First-principles data

Q: What does DFT (r2SCAN) give for In solute in TiSi2 (titanium disilicide) in Cmcm (chemical potentials bounded by the elemental phases or spontaneous vacancy formation, competing compounds not considered) (remark: this method missed its lab check)?
A: The equilibrium activation energy of diffusion by Si vacancies, from its most stable site (Ti-rich) is 0.72 eV and the equilibrium activation energy of diffusion by Si vacancies, from its most stable site (Si-rich) is 1.43 eV.

Q: What does RPBE on r2SCAN geometries give for dissolved Na in ZrSi2 in Cmcm (rich limits set by the pure elements or spontaneous vacancies, ignoring other compounds) (remark: the same calculation in r2SCAN missed its lab check)?
A: The equilibrium activation energy of diffusion by Si vacancies, from its most stable site (Zr-rich) is 1.11 eV and the equilibrium activation energy of diffusion by Si vacancies, from its most stable site (Si-rich) is 2.38 eV.